First-principles data

1. amorphous HfO2 with 6.7 OH per nm², reaction Hf(NMe2)4 → HfC8H24N4(H)* (in which the surface's O-H bond parts, with what it took from the surface in brackets; Hf(NMe2)4 = tetrakis(dimethylamido)hafnium) at a full inhibitor layer of HCOOH (bound by HCOOH + OH* → CHO2* + H2O; 6.7 per nm²), less one molecule per cell,, 1.19 nm² cell: rev-vdW-DF2//r2SCAN+rVV10 (remark: not checked against measurements; one patch of a glass that a learned potential made) reaction energy from the separated reactants to the adsorbed products -0.86 eV